r²SCAN+rVV10 on rescaled PBEsol geometries run on Al1 Ru1(110) slab (Pm-3m, #221), unreconstructed (remark: not checked against measurements) finished: E_surf = 2.71 J/m^2
r²SCAN+rVV10 run on free-standing (-111) slab of monoclinic (P21/c) Hf0.5Zr0.5O2 with 2 cation layers, Hf and Zr in alternate planes, in-plane lattice relaxed, with areas as cut, bare (remark: not checked against measurements) finished: E_surf (mean of both faces) = 1.30 J/m^2, total energy relative to the bulk m-phase (P21/c) = 894.8 meV per cation, absolute electrostatic potential energy difference between the vacuum regions on either side of the slab = 0.12 eV
one-shot HSE06 on r²SCAN+rVV10 orbitals and geometries run on 5-cation-layer CeO2(100) slab (fluorite, Fm-3m) in vacuum, bare (remark: not checked against measurements) finished: E_surf (mean of both faces) = 1.49 J/m^2, energy relative to the bulk cubic (fluorite, Fm-3m) phase = 548.8 meV per cation
r²SCAN on r²SCAN+rVV10 geometries run on substrate-free ultrathin film of anatase-type TiO2 (parent space group I41/amd, (112) orientation, 6 cation layers), at +2% biaxial strain, bare (remark: not checked against measurements) finished: E_surf (mean of both faces, relative to the equally strained crystal) = 0.92 J/m^2, absolute electrostatic potential energy difference between the vacuum regions on either side of the slab = 0.00 eV
r²SCAN+rVV10 on rescaled PBEsol geometries run on Pt(775) slab (Fm-3m, #225), unreconstructed, vicinal to (111) (remark: not checked against measurements; run without spin, though a magnetic state lies lower) finished: E_surf = 2.10 J/m^2; vs expt.: Pt (Fm-3m): mean surface energy 2.28 J/m² (polycrystal)
LDA on r²SCAN+rVV10 geometries run on free-standing HfO2 slab (parent phase: polar orthorhombic Pca21, orientation: (010), cation layers: 6), polar axis c, at -1.5% biaxial strain, bare (remark: not checked against measurements) finished: E_surf (mean of both faces, relative to the equally strained crystal) = 2.39 J/m^2, E_rel (ref. bulk m-phase, P21/c, at zero strain) = 683.0 meV per cation, energy of the corresponding bulk at the same strain with respect to unstrained monoclinic (P21/c) bulk = 47.9 meV per cation, absolute electrostatic potential energy difference between the vacuum regions on either side of the slab = 0.00 eV
LDA on rescaled PBEsol geometries run on Mo(301) slab (Im-3m, #229), unreconstructed, vicinal to (100) (remark: not checked against measurements) finished: E_surf = 3.60 J/m^2; vs expt.: Mo (Im-3m): mean surface energy 1.96 J/m² (solid at melting point)
HSE06 on r²SCAN+rVV10 geometries run on substrate-free film comprising 4 (111) cation planes of the cubic ZrO2 crystal (P-43m), bare, held to its symmetry (remark: not checked against measurements; keeps its phase only while its symmetry is held) finished: E_surf (mean of both faces) = 1.08 J/m^2, total energy relative to the bulk m-phase (P21/c) = 505.9 meV per cation, absolute electrostatic potential energy difference between the vacuum regions on either side of the slab = 0.06 eV
r²SCAN on r²SCAN+rVV10 geometries run on a free-standing (110) film of 11 cation layers cut from zinc blende (F-43m) ZnO, indexed on a 4.5 × 4.5 × 4.5 Å cell, bare (remark: not checked against measurements) finished: E_surf (mean of both faces) = 1.16 J/m^2, energy relative to bulk wurtzite (P63mc) = 209.1 meV per cation, energy of the crystal that it was cut from relative to the bulk wurtzite (P63mc) phase = 17.6 meV per cation, absolute electrostatic potential energy difference between the vacuum regions on either side of the slab = 0.01 eV
r²SCAN on r²SCAN+rVV10 geometries run on a free-standing (001) film of 3 cation layers cut from β (C2/m) Ga2O3, indexed on a 12.2 × 3.0 × 5.8 Å cell, bare (remark: not checked against measurements; it may have no barrier to the lower form; only metastable) finished: E_surf (mean of both faces) = 1.69 J/m^2, energy relative to the bulk β (C2/m) phase = 652.8 meV per cation, absolute electrostatic potential energy difference between the vacuum regions on either side of the slab = 0.10 eV
rev-vdW-DF2 run on TiSi2 (Fddd), (100) surface, axes: 4.8 × 8.3 × 8.5 Å (remark: not checked against measurements) finished: E_surf = 2.28 J/m^2
rev-vdW-DF2 run on Ni2Si (Pnma), (111) surface, outer planes as cut: Ni2/Si/Si/Ni at depths of 0.0/0.2/0.4/1.0 Å, axes: 5.0 × 3.7 × 7.0 Å (remark: not checked against measurements) finished: E_surf (at mid-range chemical potentials) = 2.36 J/m^2, E_surf (Si-poor limit) = 2.28 J/m^2, E_surf (Si-rich limit) = 2.43 J/m^2
LDA on r²SCAN+rVV10 geometries run on free-standing rutile (P42/mnm) SnO2(110) slab with 5 cation layers, bare (remark: not checked against measurements) finished: E_surf (mean of both faces) = 1.38 J/m^2, total energy minus that of the bulk rutile (P42/mnm) phase = 370.5 meV per cation, absolute electrostatic potential energy difference between the vacuum regions on either side of the slab = 0.00 eV
optB88-vdW//rev-vdW-DF2 run on Pt2 Si1(213) slab (I4/mmm, #139), outer planes as cut: Si/Pt/Pt/Si at depths of 0.0/0.3/1.0/1.3 Å, axes: 4.0 × 4.0 × 6.0 Å (remark: not checked against measurements) finished: E_surf (at mid-range chemical potentials) = 1.63 J/m^2
rev-vdW-DF2 run on Al3 Ti1(001) slab (I4/mmm, #139), outer planes as cut: Al2/AlTi/Al2/AlTi at depths of 0.0/2.2/4.3/6.5 Å, axes: 3.8 × 3.8 × 8.6 Å (remark: not checked against measurements) finished: E_surf (at mid-range chemical potentials) = 1.50 J/m^2, E_surf (Al-poor limit) = 1.66 J/m^2, E_surf (Al-rich limit) = 1.34 J/m^2
RPBE//rev-vdW-DF2 run on Si2 Zr1(131) slab (Cmcm, #63), outer planes as cut: Si/Zr/Si2/ZrSi at depths of 0.0/0.1/0.2/0.4 Å, axes: 3.7 × 14.8 × 3.7 Å (remark: not checked against measurements) finished: E_surf = 1.36 J/m^2
one-shot HSE06 on r²SCAN+rVV10 orbitals and geometries run on a free-standing (100) film of 3 cation layers cut from body-centred tetragonal (P42/mnm) AlN, indexed on a 5.3 × 5.3 × 3.1 Å cell, bare (remark: not checked against measurements) finished: E_surf (mean of both faces) = 1.62 J/m^2, energy relative to bulk wurtzite (P63mc) = 617.5 meV per cation, energy of the crystal that it was cut from relative to the bulk wurtzite (P63mc) phase = 66.6 meV per cation
one-shot HSE06 on r²SCAN+rVV10 orbitals and geometries run on 16-cation-layer free-standing (110) slab of NaCl-type GaN (Fm-3m), bare (remark: not checked against measurements) finished: E_surf (mean of both faces) = 0.46 J/m^2, energy relative to bulk wurtzite (P63mc) = 1017.1 meV per cation, energy of the crystal that it was cut from relative to the bulk wurtzite (P63mc) phase = 971.7 meV per cation
LDA on r²SCAN+rVV10 geometries run on free-standing α-Al2O3(01-12) slab (corundum, R-3c) with 5 cation layers, indexed on a 4.8 × 4.8 × 13.0 Å cell, bare (remark: not checked against measurements) finished: E_surf (mean of both faces) = 2.47 J/m^2, energy relative to the bulk α (corundum, R-3c) phase = 750.8 meV per cation, absolute electrostatic potential energy difference between the vacuum regions on either side of the slab = 1.76 eV
r²SCAN+rVV10 on rescaled PBEsol geometries run on Ru (P63/mmc), (3-1-20) surface, unreconstructed, terrace ending in a close pair of planes, vicinal to (10-10), second lowest-energy edge termination in PBEsol, whose least coordinated atom is Ru with 5 neighbours (remark: not checked against measurements; run without spin, though a magnetic state lies lower) finished: E_surf = 3.96 J/m^2
RPBE on rescaled PBEsol geometries run on NiAl (Pm-3m), (401) surface, unreconstructed, vicinal to Al-ended (100), lowest-energy edge termination in PBEsol at midway chemical potentials, whose least coordinated atom is Al with 8 neighbours, with 0.5 fewer Al atoms per period than the crystal and its terraces would have (remark: not checked against measurements) finished: E_surf (chemical potentials midway between the pure elements' limits) = 1.79 J/m^2